First-principles data

monoclinic HfO2 (P21/c), C on O's site, on the O site with 4 Hf neighbours at a mean 2.20 Å, net spin 0 μB at charge 0 and 1 μB at charge -1 | HISS (remark: one charge is never the lowest (negative U); a lower electronic state was found; from an extrapolated curve; such values missed their lab check) | lattice relaxation energy in charge state -1, starting from the relaxed structure of charge state 0: 3.74 eV
hydroxylated anatase TiO2(001), with 4.7 terminal OH per nm², reaction O-Ti(OiPr)3* + H2O → O-Ti(OH)(OiPr)2* + iPrOH (co-reactant's ligand exchange; following O-H* + Ti(OiPr)4 → O-Ti(OiPr)3* + iPrOH; the grafted Ti is bonded to one O and one OH of the surface), 1.28 nm² cell | RPBE//r2SCAN+rVV10 (remark: not checked against measurements) | pre-reaction adsorption energy, negative when bound: -0.26 eV | energy change from the separated reactants to the separated products, at the energetically preferred site found: 0.27 eV